Simulation summary

Q: What does r2SCAN molecular dynamics give for a recoiling Mo atom in MoS2 (2H polytype, bonded to 6 S, 150-atom cell at 0 K, at r2SCAN+rVV10's lattice, kicked about 3° off [-1010], 38° from pointing at a bonded neighbour, on a line that passes 1.5 Å from the S atom 1.9 Å ahead, one trajectory after a recoil of 51.4 eV)?
A: The number of surviving Mo vacancies is 1, the number of surviving S vacancies is 0.00, the total number of atoms left in interstitial, off-lattice or antisite positions is 3, the number of atoms relocated to another lattice site of their own species is 1 and the final PKA displacement is 1.8 Å.